Computed values

crystal & symmetry & theory & remark & magnetic moment [μB per atom] \\
\hline
Sr$_{16}$CuZr$_{7}$O$_{32}$ & P2/m, no. 10 & r²SCAN0 & the magnetic order is undecided & 0.0 \\